compound	symmetry	system	method	remark	result
IrO2	P42/mnm	-	HSE	-	density of electronic states g(E) within roughly 0.2 eV on either side of the Fermi level 0.386 states/eV per atom
tetragonal Sc<sub>2</sub>Pd<sub>2</sub>Ag	P4/mbm, #127	(100)-oriented surface, 3.7 Å slab	GGA-PBEsol	doubtful	density of electronic states g(E) within roughly 0.2 eV on either side of the Fermi level 0.832 states/eV per atom
cubic FeRh<sub>2</sub>In	Fm-3m, #225	(110)-oriented surface, 8.7 Å slab	vdW-DF-cx	-	density of electronic states g(E) within roughly 0.2 eV on either side of the Fermi level 0.558 states/eV per atom; spin polarization around the Fermi energy -49.75 %; maximum site-projected spin moment 3.286 μ_B
NbMo2	I4/mmm	(001) surface, 9.5 Å film	r2SCAN+SOC	-	density of electronic states g(E) within roughly 0.2 eV on either side of the Fermi level 1.525 states/eV per atom
hexagonal ScZrIn	P6<sub>3</sub>/mmc, #194	(10-10)-oriented surface, 4.3 Å slab	HSEsol+SOC	doubtful: the cells may differ in a second way, such as a distortion that only some of them made, so their differences needn't come from the stated change	density of electronic states g(E) within roughly 0.2 eV on either side of the Fermi level 1.056 states/eV per atom
hexagonal TaVB<sub>4</sub>	P6/mmm, #191	-	r2SCAN+D3(BJ)-ATM+SOC	-	density of electronic states g(E) within roughly 0.2 eV on either side of the Fermi level 0.370 states/eV per atom
monoclinic YCu<sub>3</sub>P<sub>2</sub>	C2/m, #12	(001)-oriented surface, 12.7 Å slab	r²SCAN	-	density of electronic states g(E) within roughly 0.2 eV on either side of the Fermi level 0.175 states/eV per atom
orthorhombic VNi<sub>3</sub>	Pmmn, #59	(100)-oriented surface, 8.1 Å slab	r²SCAN	-	density of electronic states g(E) within roughly 0.2 eV on either side of the Fermi level 0.842 states/eV per atom